First-principles data

| compound | theory | remark | forward activation barrier from the adsorbed reactant [eV] | E_TS − E(gas-phase reactant) [eV] |
|---|---|---|---|---|
| loss of one H atom from adsorbed CH3CH2CH2CH3 to the surface, forming CH3CH2CH2CH2* and H*, on Al-terminated RuAl(100) | rev-vdW-DF2 | this method missed its lab check | 1.45 | 1.08 |